Task: estimate the r2SCAN + transition-state theory with r2SCAN vibrations result for Al2Lu (space group Fd-3m) (0.2 atomic percent excess lutetium) (remark: this method missed its lab check on diffusion in compounds; a lower path may exist).
Answer: -d ln D/d(1/kBT) at 300 °C, D being the net-transport (not tracer) diffusivity of Lu 2.03 eV, log₁₀ of the Lu diffusivity for net mass transport (not the tracer diffusivity) in cm²/s at 100 °C -31.8, log₁₀ of the Lu diffusivity for net mass transport (not the tracer diffusivity) in cm²/s at 300 °C -22.2, log₁₀ of the Lu diffusivity for net mass transport (not the tracer diffusivity) in cm²/s at 400 °C -19.6, pre-exponential term D0 of Lu diffusion (net transport, not tracer) 4e-05 cm²/s and diffusion activation volume of Lu, net mass transport rather than tracer 0.67 atomic volumes